Computed values

1. orthorhombic Pd2 S3 (Pmmn), sheet, 1L: MS-B86bl VBM depth below vacuum 4.83 eV